DFT results

| Crystal | Space group | Case | Theory | Remark | Result |
|---|---|---|---|---|---|
| ferroelectric orthorhombic hafnium oxide | - | fluorine–scandium complex (F_O–Sc_Hf), charge +1, spin 1/2, on the O site with 3 Hf at a mean 2.10 Å, about C1 symmetry, nucleus: O with 2 Hf at 2.14 to 2.24 Å and 1 Sc at 2.27 Å, with the most spin | HSE06 | a lower, rearranged state exists; the electron may be partly the host's own | isotropic ¹⁷O hyperfine coupling a -47.8 MHz; axial ¹⁷O hyperfine coupling b (A∥ = a + 2b) -121 MHz; quadrupole coupling eQVzz/h of ¹⁷O -13.6 MHz; field-gradient asymmetry η 0.07; net spin on the atom (in its Voronoi cell) 0.803 electrons; net s spin on the atom (in its PAW sphere) 0.012 electrons |
| alpha-alumina | - | hafnium–vacancy complex (Hf_Al–Vac_Al), charge +1, spin 3/2, about C1 symmetry, nucleus: O with 4 Al at 1.88 to 2.05 Å, 5.12 Å from the atom with the most spin | HSE06 | the ground state is unsure | isotropic ¹⁷O hyperfine coupling a -10.7 MHz; axial ¹⁷O hyperfine coupling b (A∥ = a + 2b) -11.3 MHz; quadrupole coupling eQVzz/h of ¹⁷O -1.56 MHz; field-gradient asymmetry η 0.69; net spin on the atom (in its Voronoi cell) 0.196 electrons; net s spin on the atom (in its PAW sphere) 0.005 electrons |
| β-Ga2O3 | C2/m | N on O's site next to Zn on Ga's site, charge +3, spin 1/2, on the Ga site with 4 O at a mean 1.84 Å and the O site with 3 Ga at a mean 1.91 Å, about Cs symmetry, nucleus: O with 1 N at 1.36 Å and 2 Ga at 1.97 to 2.25 Å, 1.36 Å from the atom with the most spin, mean of 2 alike | HSE06 | - | isotropic ¹⁷O hyperfine coupling a -13.6 MHz; axial ¹⁷O hyperfine coupling b (A∥ = a + 2b) -22.4 MHz; quadrupole coupling eQVzz/h of ¹⁷O -11.7 MHz; field-gradient asymmetry η 0.77; net spin on the atom (in its Voronoi cell) 0.116 electrons; net s spin on the atom (in its PAW sphere) 0.002 electrons |
| HfZrO4 | Pc | F on O's site next to La on Zr's site, polar orthorhombic phase, Hf and Zr in alternate (001) planes, charge -1, spin 1/2, on the O site with 1 Hf and 2 Zr at a mean 2.11 Å, about C1 symmetry, nucleus: O with 2 Zr at 2.01 to 2.21 Å and 1 Hf at 2.08 Å, 2.21 Å from the atom with the most spin | DD-PBE0 on HSE06 geometries | this charge is never the stable one | isotropic ¹⁷O hyperfine coupling a -4.20 MHz; axial ¹⁷O hyperfine coupling b (A∥ = a + 2b) -3.40 MHz; quadrupole coupling eQVzz/h of ¹⁷O 1.86 MHz; net spin on the atom (in its Voronoi cell) 0.052 electrons |
| bixbyite In2O3 | Ia-3 | Te on O's site, charge +1, spin 1/2, about C1 symmetry, nucleus: O with 4 In at 2.14 to 2.28 Å, 3.36 Å from the atom with the most spin | PBEsol on HSE06 geometries | this charge is never the stable one | isotropic ¹⁷O hyperfine coupling a -45.0 MHz; axial ¹⁷O hyperfine coupling b (A∥ = a + 2b) -7.85 MHz; quadrupole coupling eQVzz/h of ¹⁷O -2.20 MHz; net spin on the atom (in its Voronoi cell) 0.060 electrons |
| rutile titanium dioxide | - | substitutional technetium impurity at the titanium site, charge -2, spin 3/2, about Cs symmetry, nucleus: O with 2 Ti at 1.86 to 1.94 Å and 1 Tc at 2.05 Å, 2.05 Å from the atom with the most spin, mean of 2 alike | r²SCAN on HSE06 geometries | this charge is never the stable one; in a test radical the isotropic part was over 25% off the all-electron value | isotropic ¹⁷O hyperfine coupling a -2.25 MHz; axial ¹⁷O hyperfine coupling b (A∥ = a + 2b) -1.66 MHz |
| A-lanthanum oxide | - | zirconium–vacancy complex (Zr_La–Vac_O), charge +2, spin 1/2, on the O site with 4 La at a mean 2.39 Å, about C3v symmetry, nucleus: O with 6 La at 2.59 to 2.82 Å, 2.59 Å from the atom with the most spin, mean of 3 alike | HSE06 | - | isotropic ¹⁷O hyperfine coupling a -6.14 MHz; axial ¹⁷O hyperfine coupling b (A∥ = a + 2b) -0.83 MHz; quadrupole coupling eQVzz/h of ¹⁷O 0.59 MHz; field-gradient asymmetry η 0.14; net spin on the atom (in its Voronoi cell) 0.008 electrons; net s spin on the atom (in its PAW sphere) 0.001 electrons |
| ZrSiO4 | I41/amd | F on O's site next to Y on Zr's site, charge +1, spin 1/2, about C1 symmetry, nucleus: O with 1 Si at 1.66 Å and 2 Zr at 2.23 to 2.28 Å, 2.44 Å from the atom with the most spin | HSE06 | - | isotropic ¹⁷O hyperfine coupling a -41.4 MHz; axial ¹⁷O hyperfine coupling b (A∥ = a + 2b) -51.0 MHz; net spin on the atom (in its Voronoi cell) 0.309 electrons; net s spin on the atom (in its PAW sphere) 0.007 electrons; net p spin on the atom (in its PAW sphere) 0.267 electrons |
| rutile GeO2 | P42/mnm | Al on Ge's site next to Ga on Ge's site, charge 0, spin 1, about Cs symmetry, nucleus: O with 2 Ge at 1.85 to 1.89 Å and 1 Al at 1.89 Å, 2.68 Å from the atom with the most spin, mean of 2 alike | PBEsol on HSE06 geometries | not a gapped ground state in this method | isotropic ¹⁷O hyperfine coupling a -1.28 MHz; axial ¹⁷O hyperfine coupling b (A∥ = a + 2b) -3.86 MHz; quadrupole coupling eQVzz/h of ¹⁷O 5.53 MHz; net spin on the atom (in its Voronoi cell) 0.055 electrons |
| monoclinic zirconia | - | carbon–carbon complex (C_O–C_O), charge +1, spin 1/2, on the O site with 3 Zr at a mean 2.09 Å and the O site with 3 Zr at a mean 2.09 Å, about C1 symmetry, nucleus: O with 4 Zr at 2.12 to 2.31 Å, 3.69 Å from the atom with the most spin | HSE06 | - | isotropic ¹⁷O hyperfine coupling a -6.13 MHz; axial ¹⁷O hyperfine coupling b (A∥ = a + 2b) -2.05 MHz; quadrupole coupling eQVzz/h of ¹⁷O 0.69 MHz; field-gradient asymmetry η 0.84; net spin on the atom (in its Voronoi cell) 0.017 electrons; net s spin on the atom (in its PAW sphere) 0.001 electrons |
| IGZO (InGaZnO4) | P2/m, #10 | substitutional tungsten impurity at the indium site, Ga and Zn ordered in rows, charge +2, spin 1/2, on the In site with 6 O at a mean 2.19 Å, about Ci symmetry, nucleus: O with 1 W at 2.01 Å, 1 Zn at 2.06 Å and 2 In at 2.22 to 2.24 Å, 2.01 Å from the atom with the most spin, mean of 2 alike | DD-PBE0 on HSE06 geometries | sensitive to the k-mesh | isotropic ¹⁷O hyperfine coupling a -3.73 MHz; axial ¹⁷O hyperfine coupling b (A∥ = a + 2b) -5.12 MHz; quadrupole coupling eQVzz/h of ¹⁷O -0.96 MHz; net spin on the atom (in its Voronoi cell) 0.042 electrons |
| zircon-type hafnium silicate | - | boron–fluorine complex (B_Si–F_O), charge +1, spin 1/2, about Cs symmetry, nucleus: O with 1 B at 1.35 Å and 2 Hf at 2.19 to 2.31 Å, 2.41 Å from the atom with the most spin, mean of 2 alike | DD-PBE0 on HSE06 geometries | - | isotropic ¹⁷O hyperfine coupling a -4.65 MHz; axial ¹⁷O hyperfine coupling b (A∥ = a + 2b) -11.8 MHz; quadrupole coupling eQVzz/h of ¹⁷O -3.47 MHz; net spin on the atom (in its Voronoi cell) 0.065 electrons |
| magnesium oxide (MgO) | Fm-3m, #225 | fluorine–fluorine complex (F_O–F_O), charge +1, spin 1/2, about D2h symmetry, nucleus: O with 6 Mg at 2.09 to 2.10 Å, 4.66 Å from the atom with the most spin, mean of 8 alike | DD-PBE0 on HSE06 geometries | this charge is never the stable one | isotropic ¹⁷O hyperfine coupling a -8.39 MHz; axial ¹⁷O hyperfine coupling b (A∥ = a + 2b) -0.14 MHz; quadrupole coupling eQVzz/h of ¹⁷O 0.02 MHz; net spin on the atom (in its Voronoi cell) 0.002 electrons |
| wurtzite zinc oxide | P6_3mc, #186 | copper–magnesium complex (Cu_Zn–Mg_Zn), charge 0, spin 1/2, about C1 symmetry, nucleus: O with 4 Zn at 1.97 to 1.98 Å, 4.94 Å from the atom with the most spin | r²SCAN on HSE06 geometries | in a test radical the isotropic part was over 25% off the all-electron value | isotropic ¹⁷O hyperfine coupling a -2.06 MHz; axial ¹⁷O hyperfine coupling b (A∥ = a + 2b) -1.17 MHz |
| sinoite (disilicon dinitride oxide) | - | substitutional chromium impurity at the silicon site, charge -2, spin 2, about C1 symmetry, nucleus: O with 1 Si at 1.58 Å and 1 Cr at 1.90 Å, 1.9 Å from the atom with the most spin | r²SCAN on HSE06 geometries | in a test radical the isotropic part was over 25% off the all-electron value | isotropic ¹⁷O hyperfine coupling a -0.29 MHz; axial ¹⁷O hyperfine coupling b (A∥ = a + 2b) 1.63 MHz |
| C-type yttrium oxide | - | germanium–vacancy complex (Ge_Y–Vac_Y), charge -1, spin 1/2, on the Y site with 6 O at a mean 2.28 Å and the Y site with 6 O at a mean 2.28 Å, about C1 symmetry, nucleus: O with 1 Ge at 1.81 Å and 3 Y at 2.49 to 2.67 Å, 2.68 Å from the atom with the most spin | DD-PBE0 on HSE06 geometries | this charge is never the stable one | isotropic ¹⁷O hyperfine coupling a -11.3 MHz; axial ¹⁷O hyperfine coupling b (A∥ = a + 2b) -10.2 MHz; quadrupole coupling eQVzz/h of ¹⁷O -6.55 MHz; net spin on the atom (in its Voronoi cell) 0.055 electrons |
| tetragonal strontium titanate | I4/mcm, #140 | substitutional mercury impurity at the titanium site, charge -1, spin 1/2, about C1 symmetry, nucleus: O with 1 Ti at 1.87 Å, 1 Hg at 2.12 Å and 3 Sr at 2.54 to 3.04 Å, 2.12 Å from the atom with the most spin, mean of 2 alike | HSE06 | this charge is never the stable one; some of the distortion may be the host's own | isotropic ¹⁷O hyperfine coupling a -56.3 MHz; axial ¹⁷O hyperfine coupling b (A∥ = a + 2b) -24.3 MHz; quadrupole coupling eQVzz/h of ¹⁷O -5.45 MHz; field-gradient asymmetry η 0.05; net spin on the atom (in its Voronoi cell) 0.144 electrons; net s spin on the atom (in its PAW sphere) 0.008 electrons |